Simulation summary

crystal & case & method & remark & average M–O_2c bond length at the higher-vacuum-level surface [Å] & average partial charge (Bader) of O with cation coordination number 2 at the higher-vacuum-level termination [e] & average M–O_3c bond length at the higher-vacuum-level surface [Å] & average partial charge (Bader) of O with cation coordination number 3 at the higher-vacuum-level termination [e] \\
\hline
antipolar Pbca Hf$_{0.5}$Zr$_{0.5}$O$_{2}$ (011) slab in vacuum (5 cation layers) & orientation given in the axes of a 10.0 × 5.2 × 5.1 Å cell, Hf planes alternating with Zr planes, both faces clean & r2SCAN+rVV10 & not checked against measurements; it may have no barrier to the lower form; only metastable & 2.01 & -1.26 & 2.15 & -1.32 \\